{"formula": "clean Al(111)", "case": "band of the antisymmetric Hf-Cl stretch of Cl bonded to Hf (2 modes per cell) at the reacting site after the step HfCl4 → HfCl3* + Cl*, in-plane cell area of 1.1 nm²", "xc": "r2SCAN+rVV10", "remark": "not checked against measurements; the product may have lower forms", "infrared band strength per cell for out-of-plane polarisation [km/mol]": 2.9}
{"formula": "amorphous SiO₂ with an OH coverage of 4.1 nm⁻²", "case": "etch step (*O)3Si(OH) + HF(g) + HF(g) → (*O)2SiF(OH) + *OH + HF(g) (HF breaking the Si-O back bond, with a second HF as the proton's relay), one Si at the site coordinated before the step to O at 1.60, 1.63, 1.64 and 1.64 Å, 1.45 nm² simulation cell", "xc": "r2SCAN+rVV10", "remark": "one patch of a glass that a learned potential made; one site of one small amorphous model; the surface is metastable, as it has a lower form", "bond length of the newly formed Si–F bond in the product state [Å]": 1.60, "bond length of the newly formed O–H bond in the product state [Å]": 0.96}
{"formula": "monoclinic ordered Hf₀.₅Zr₀.₅O₂", "sg": "Pc", "case": "strontium-carbon pair (Sr_Hf–C_O), polar orthorhombic phase, Hf and Zr in alternate (001) planes, charge +4, at a 3-fold site of O, C1 symmetry, local vibrational mode: the 5th highest of 5, mostly of atoms other than the defect's C", "xc": "r2SCAN", "remark": "the structure changed as it relaxed; may lie within the host's longitudinal optical band", "KE(defect C)/KE(mode)": 0.03}
{"formula": "CH₃C(O)₂N adsorbate on Cu(111)", "xc": "RPBE//rev-vdW-DF2", "remark": "the same calculation in rev-vdW-DF2 missed its lab check; some starts fell apart, so it may be short-lived", "formation energy ΔEf with respect to gaseous CH₄, NH₃, H₂O and H₂ [eV]": 6.52}
{"formula": "gaseous Ni(CO)3(NMe3)", "case": "name: tricarbonyl(trimethylamine)nickel", "xc": "B2GP-PLYP-D3(BJ)//ωB97X-D3(BJ)", "remark": "not checked against measurements; spin-contaminated", "adiabatic EA with the anion optimized to a complex of weakly interacting fragments [eV]": -0.20, "vertical electron detachment energy of the weakly bound anionic fragment complex [eV]": 1.04}
{"formula": "the reaction IrCl(CO)3(g) + Al(CH3)3(g) + 1/2 H2(g) → Ir(s) + Al(CH3)2Cl(g) + 3 CO(g) + CH4(g)", "xc": "ωB97M(2) with measured sublimation enthalpies", "remark": "the same calculation in ωB97M-V missed its lab check", "heat of reaction at 298 K (ΔH) [eV]": 0.00}
{"formula": "(2×1) phase of Cl-covered Si(001)", "case": "reaction SiH3(g) + Cl* → SiH3Cl(g) (abstraction by a radical) at a surface Si atom, A = 2.36 nm² per surface cell", "xc": "RPBE//r2SCAN+rVV10", "remark": "r2SCAN+rVV10 missed its lab check on barriers; a barrierless path may exist", "energy barrier measured from the adsorbed state [eV]": 0.14, "saddle-point energy relative to the separated reactants [eV]": 0.20, "backward barrier from the adsorbed products [eV]": 0.78, "overall activation energy, largest rise from any state to a later one, with desorption included [eV]": 0.20}
{"formula": "neutral I atom interacting with a neutral Hf atom in vacuum", "case": "collision: head-on, energy: CM frame, electronic state: lowest found", "xc": "scalar-relativistic MP2", "remark": "not checked against measurements; lacks spin-orbit coupling, which matters here", "turning-point distance for a collision energy of 10 eV [Å]": 1.791, "turning-point distance for a collision energy of 30 eV [Å]": 1.565, "turning-point distance for a collision energy of 100 eV [Å]": 1.264}